DFT results

formula	symmetry	method	result
hexagonal Zr(0001)/orthorhombic Ca₂SnO₄(010) stack	-	r²SCAN+rVV10	shortest distance across 2.09 Å; interface dipole 0.731 eV
B1 KF(100)/scheelite-type CaWO₄(001) heterointerface	-	r²SCAN+rVV10 with HSE06 band edges	valence offset (film less substrate) -1.11 eV; conduction offset (film less substrate) 1.71 eV
W₂Ta₃SiB₂	I4cm	r²SCAN	volume 13.3 Å³ per atom
Fd-3m Si(100) on Fm-3m CaO(100)	-	r²SCAN+rVV10	work of separation 0.843 J/m²; shortest distance across 1.69 Å; interface dipole 2.66 eV